{"compound": "monoclinic K₂SnBr₆", "system": "Se(Br) center (site 3 of 3), x_Se = 8.33%", "method": "GGA-PBEsol", "total spin magnetic moment of the cell [μ_B]": 1, "highest spin magnetic moment among all atomic sites [μ_B]": 0.459}
{"compound": "ZnCr₂S₄", "space_group": "I4₁/amd", "system": "Sb(S) center, 1 out of 16", "method": "GGA-PBE", "total spin magnetic moment of the cell [μ_B]": 22.92, "highest spin magnetic moment among all atomic sites [μ_B]": 2.719}
{"compound": "GeSi₂", "space_group": "P-1", "system": "neutral V(Ge) center (next to 2 Ge and 2 Si), simulation box of 24 atoms", "method": "LAK", "remark": "doubtful", "total spin magnetic moment of the cell [μ_B]": 0.107, "highest spin magnetic moment among all atomic sites [μ_B]": 0.026}
{"compound": "rock-salt PbTe", "space_group": "Fm-3m", "system": "Sb substituting for Pb, 25% Sb", "method": "PBEsol+SOC", "remark": "doubtful", "total spin magnetic moment of the cell [μ_B]": 0.000, "highest spin magnetic moment among all atomic sites [μ_B]": 0.000}